## AlN (aluminum nitride), nitrogen–nitrogen complex ($\mathrm{N_{i}}$–$\mathrm{N_{i}}$), charge -1, spin 1/2, about C1 symmetry, nucleus: Al with 5 N at 1.90 to 2.00 Å, 1.91 Å from the atom with the most spin
r²SCAN on HSE06 geometries results
remark: the isotropic part lacks core polarization
isotropic hyperfine parameter a for ²⁷Al: 11.7 MHz
axial part b of the aluminum-27 hyperfine interaction (A∥ = A$_{iso}$ + 2b): 3.70 MHz

## α-Al2O3 in R-3c, Ge on Al's site next to Mg on Al's site, charge -1, spin 1/2, about C3 symmetry, nucleus: Al with 6 O at 1.83 to 1.99 Å, 2.83 Å from the atom with the most spin, mean of 3 alike
DD-PBE0 on HSE06 geometries results
remark: this charge is never the stable one; the isotropic part lacks core polarization
isotropic hyperfine parameter a for ²⁷Al: -4.48 MHz
axial part b of the aluminum-27 hyperfine interaction (A∥ = A$_{iso}$ + 2b): 0.49 MHz